Calculated properties

formula & space group & case & functional & volume [Å³/atom] \\
\hline
RhPd$_{5}$ & P4/mmm, No. 123 & -3% biaxial strain in the (100) plane & r2SCAN & 14.4 \\
Au2Ge2BiSb & Pm & -0.5% uniaxial strain along [001] & PBEsol & 22.2 \\
ordered AlAs$_{0.5}$Sb$_{0.5}$ & R3m, No. 160 & - & r2SCAN & 26.1 \\
TiAu$_{4}$ & I4/m, No. 87 & - & HSE06 & 16.9 \\
BeCdO$_{2}$ & I$\bar{4}$2d, No. 122 & at 6 GPa & r2SCAN & 10.0 \\
Ni$_{2}$PtAg$_{3}$Bi$_{6}$ & R$\bar{3}$, No. 148 & -0.5% biaxial strain in the (0001) plane & PBEsol & 22.5 \\
Ga$_{2}$AlN$_{2}$P & Imm2, No. 44 & +1% biaxial strain in the (100) plane & MACE-MPA-0 (machine-learned potential) & 14.2 \\
Ta$_{2}$Nb$_{2}$Co$_{4}$SiGe$_{3}$ & I$\bar{4}$2m, No. 121 & - & HSE06 & 14.8 \\